DFT results

formula  symmetry  method  magnetic moment per atom [Bohr magnetons per atom]
PbTi₇C₁₆O₄₈  No. 2  r²SCANh  0.0